Calculated properties

Compound  Symmetry  System  Method  Remark  Isotropic ²⁹Si hyperfine coupling a [MHz]  Axial ²⁹Si hyperfine coupling b (A∥ = a + 2b) [MHz]
4H-SiC  -  Mg_Si-C_Si pair, 4H polytype, charge +1, spin 3/2, on the hexagonal site of Si and the quasi-cubic site of Si, about Cs symmetry, nucleus: Si with 4 C at 1.87 to 1.88 Å, 1.87 Å from the atom with the most spin  HSE06  the isotropic part lacks core polarization  10.4  0.24
alpha-Al2O3  R-3c  Cl on O's site next to Si on Al's site, charge -1, spin 1/2, about C1 symmetry, nucleus: Si with 3 O at 1.84 to 2.03 Å, part of the defect and with the most spin  HSE06  the isotropic part lacks core polarization  -827  -78.9
diamond cubic Si  Fd3̄m, No. 227  Te_Si-Te_Si pair, charge +1, spin 1/2, about C3v symmetry, nucleus: Si with 4 Si at 2.36 Å, 4.48 Å from the atom with the most spin, mean of 3 alike  DD-PBE0 on HSE06 geometries  probably depends on the cell's size; the isotropic part lacks core polarization  -19.2  0.10
zinc-blende SiGe  -  Coᵢ, an ordered alloy, charge 0, spin 3/2, about Td symmetry, nucleus: Si with 4 Ge at 2.41 to 2.44 Å and 1 Co at 2.44 Å, 2.44 Å from the atom with the most spin, mean of 4 alike  HSE06  the isotropic part lacks core polarization  -11.0  0.36
Si₂N₂O  Cmc2₁, No. 36  Co_Si, charge 0, spin 5/2, about C1 symmetry, nucleus: Si with 1 O at 1.60 Å and 3 N at 1.72 to 1.73 Å, 3.21 Å from the atom with the most spin  DD-PBE0 on HSE06 geometries  the isotropic part lacks core polarization  -3.05  -0.88
quartz (SiO₂)  P3₂21, No. 154  Liᵢ-Hf_Si pair, charge 0, spin 1/2, about C2 symmetry, nucleus: Si with 4 O at 1.60 to 1.63 Å, 3.17 Å from the atom with the most spin, mean of 2 alike  DD-PBE0 on HSE06 geometries  this charge is never the stable one; the isotropic part lacks core polarization  1.00  0.23
β-Si₃N₄  -  Al_Si-Al_Si pair, charge -1, spin 1/2, about Cs symmetry, nucleus: Si with 4 N at 1.72 to 1.73 Å, 1.73 Å from the atom with the most spin  DD-PBE0 on HSE06 geometries  the isotropic part lacks core polarization  30.1  0.38
hafnon (HfSiO₄)  -  Ni_Hf, charge -2, spin 1, about C2v symmetry, nucleus: Si with 4 O at 1.61 to 1.64 Å, 3.45 Å from the atom with the most spin, mean of 2 alike  HSE06  the isotropic part lacks core polarization  -2.95  -0.55